Computed values

triclinic ordered Mg₂In₂.₅Ga₀.₅ in P1̄
functional: r2SCAN+D3(BJ)-ATM
density of states within about 0.2 eV of the Fermi level: 0.338 states/eV per atom

Co2PtAl3 in P4/mmm, (101) surface, 10.7 Å film
functional: r²SCAN
density of states within about 0.2 eV of the Fermi level: 0.446 states/eV per atom

tetragonal intermetallic HfCu₄Zn₄ in I4/mmm, (100) surface plane, 4.2 Å film
functional: HSE06
remark: doubtful
density of states within about 0.2 eV of the Fermi level: 0.292 states/eV per atom

orthorhombic intermetallic Zr₂ZnIn in Pmmm
functional: LDA
density of states within about 0.2 eV of the Fermi level: 0.761 states/eV per atom
mean Fermi velocity: 3.442 10⁵ m/s